First-principles data

[r²SCAN+rVV10] a shorted capacitor of polar (Pca21) Hf0.5Zr0.5O2 (111) between Ru(0001) electrodes, 6 cation planes thick, ordered alloy, hcp Ru strained to fit the film, abrupt single-domain model, polarization counted from cubic fluorite, with 1/2 N added for each outermost cation at its top interface, polarized toward the top interface, at the interface that the polarization points toward (remark: not checked against measurements): surface density of contacts between the film's Hf and the electrode's Ru = 15.5 per nm², minimum d(Hf–Ru) across the interface (film Hf, electrode Ru) = 2.87 Å, mean interfacial bond length between film Hf and electrode Ru = 3.42 Å, surface density of contacts between the film's Zr and the electrode's Ru = 13.3 per nm², minimum d(Zr–Ru) across the interface (film Zr, electrode Ru) = 3.00 Å, mean interfacial bond length between film Zr and electrode Ru = 3.38 Å